Calculated properties

Crystal	Symmetry	System	Theory	Largest atomic magnetic moment [μB]	Lowest atomic magnetic moment (negative if opposed to the largest) [μB]	Net sum of the atomic magnetic moments (per 20-atom cell) [μB]
Co	P63/mmc	self-supporting film (orientation (0001), thickness 3.96 nm), 20-atomic-layer-thick film	RPBE on rescaled PBEsol geometries	1.76	1.66	33.54